DFT-r2SCAN run on (0001)-oriented Al5 Dy2 Fe12 surface (R3m, no. 160) finished: surface energy per unit area = 1.88 J/m²
r2SCAN+rVV10 run on CaSiF₆ (calcium hexafluorosilicate) (R-3, no. 148), (01-12) surface plane finished: surface energy per unit area = 0.50 J/m²
r2SCAN+rVV10 run on (11-20)-oriented Br4 Rb6 S1 surface (R-3c, no. 167) finished: surface energy per unit area = 0.16 J/m²
r2SCAN+U+rVV10 run on (001)-oriented triclinic copper tungstate surface finished: surface energy per unit area = 0.65 J/m²
DFT (LDA) run on (132)-oriented Hg1 Mg2 S3 surface (Fdd2, no. 43) finished: surface energy per unit area = 0.59 J/m²
DFT-r2SCAN run on (100)-oriented S3 Zr2 surface (Fddd, no. 70) finished: surface energy per unit area = 0.56 J/m²
DFT-r2SCAN run on (10-11)-oriented Ba3 Na1 O6 Sb1 surface (R-3c, no. 167) (remark: may be polar) finished: surface energy per unit area = 1.04 J/m²
DFT-r2SCAN run on (10-10)-oriented Ca1 In2 P2 surface (P6₃/mmc, no. 194) finished: surface energy per unit area = 0.75 J/m²
DFT-r2SCAN run on (102)-oriented C2 Ca1 Co1 surface (Amm2, no. 38) finished: surface energy per unit area = 1.20 J/m²
DFT-r2SCAN run on Lu2ZrO5 (Cmcm), (110) surface finished: surface energy per unit area = 0.96 J/m²
r2SCAN+rVV10 run on (321)-oriented Li1 Pt4 Sc3 surface (Im-3m, no. 229) finished: surface energy per unit area = 1.61 J/m²
DFT-r2SCAN run on (21-30)-oriented B1 Fe4 Lu1 surface (P6/mmm, no. 191) finished: surface energy per unit area = 2.40 J/m²
DFT-r2SCAN run on (010)-oriented Gd3 O36 Sb1 Ta12 surface (Cm, no. 8) (remark: may be polar) finished: surface energy per unit area = 1.60 J/m²
DFT-r2SCAN run on (101)-oriented Ba3 Pt2 Zn1 surface (Pnma, no. 62) finished: surface energy per unit area = 0.39 J/m²
DFT-r2SCAN run on CaSnO3 (Cmcm), (011) surface finished: surface energy per unit area = 1.28 J/m²
DFT-r2SCAN run on (01-18)-oriented S2 Se3 Y6 surface (R-3m, no. 166) (remark: perhaps lowered by a distortion) finished: surface energy per unit area = 0.75 J/m²
DFT-r2SCAN run on (10-10)-oriented C2 Ga1 Hf3 surface (P6₃/mmc, no. 194) finished: surface energy per unit area = 2.08 J/m²
DFT-r2SCAN run on (210)-oriented Cu8 Ge4 Mg4 Se1 Te15 surface (Cm, no. 8) (remark: may be polar) finished: surface energy per unit area = 0.40 J/m²
DFT-r2SCAN run on (110)-oriented Ga1 Mg3 Ni2 surface (Fd-3m, no. 227), nonmagnetic calculation finished: surface energy per unit area = 1.38 J/m²
DFT-r2SCAN run on (20-21)-oriented C1 Ge3 Nd5 surface (P6₃/mcm, no. 193) finished: surface energy per unit area = 0.95 J/m²
DFT-r2SCAN run on (101)-oriented In1 Si2 Y6 surface (Immm, no. 71) finished: surface energy per unit area = 1.12 J/m²
DFT-r2SCAN run on (2-15)-oriented Al7 Cd8 Sb8 Sc1 Te8 surface (P1, no. 1) finished: surface energy per unit area = 0.42 J/m²
r2SCAN+rVV10 run on (103)-oriented S2 Si1 Y3 surface (Immm, no. 71) finished: surface energy per unit area = 0.91 J/m²
r2SCAN+rVV10 run on Ti2CuSb3 (P-4m2), (110) surface finished: surface energy per unit area = 0.87 J/m²
r2SCAN+U+rVV10 run on (111)-oriented O6 Ti2 W1 surface (P-31m, no. 162) finished: surface energy per unit area = 1.35 J/m²
r2SCAN+rVV10 run on (101)-oriented Nd5 Te7 surface (C2/m, no. 12) finished: surface energy per unit area = 0.55 J/m²
DFT-r2SCAN run on (100)-oriented Rh1 Ru1 surface (Pmma, no. 51) finished: surface energy per unit area = 2.52 J/m²
r2SCAN+rVV10 run on SbTe5 (P2/m), (011) surface (remark: perhaps lowered by a distortion) finished: surface energy per unit area = 0.32 J/m²
DFT-r2SCAN run on (51-3)-oriented Ba2 Cu2 Hf1 S5 surface (C2/m, no. 12) finished: surface energy per unit area = 0.44 J/m²
DFT-r2SCAN run on Mg3Pt5 (Cmmm), (111) surface finished: surface energy per unit area = 1.72 J/m²
DFT-r2SCAN run on (101)-oriented C4 Nb3 Ta2 surface (C2/m, no. 12) finished: surface energy per unit area = 2.09 J/m²
DFT-r2SCAN run on (221)-oriented Cu2 Ge1 S1 Te3 Zn1 surface (Cm, no. 8) finished: surface energy per unit area = 0.39 J/m²